Computed values

At the rev-vdW-DF2 level, the surface reaction RhCl(PF3)2_ads → Rh(PF3)2_ads + Cl_ads on Rh(111) with 10.2 × 10¹⁴ cm⁻² of preadsorbed Si (cell cross-section 1.57 nm^2) (remark: this method missed its lab check on clean surfaces' barriers; no saddle, as the path falls straight to the products) shows a maximum energy along the proposed reaction path, relative to the gas-phase reactant of -3.61 eV.

At the RPBE//rev-vdW-DF2 level, the reaction Al(C2H5)2(Cp)* → Al(C2H5)(Cp)* + C2H5* on Al-terminated γ-TiAl(110) (remark: no saddle was found on the path) shows a maximum energy along the proposed reaction path, relative to the gas-phase reactant of 0.27 eV.

At the r²SCAN+rVV10//rev-vdW-DF2 level, the loss of one Cl atom from adsorbed SiH$_2$Cl$_2$ to the Ru(0001) surface, leaving SiH$_2$Cl* and Cl* (remark: the same calculation in rev-vdW-DF2 missed its lab check; it probably has a faster way to split; no saddle was found on the path; a reactant or product has no intact minimum) shows a maximum energy along the proposed reaction path, relative to the gas-phase reactant of -0.52 eV.

According to RPBE//rev-vdW-DF2, BH$_3$* dissociation to BH$_2$* + H* on F/Ir(111) with 7.8 F atoms/nm² (slab cell with a surface area of 1.03 nm²) (remark: any barrier to entering the layer is left out; no saddle was found on the path) has a maximum energy along the proposed reaction path, relative to the gas-phase reactant of -1.91 eV.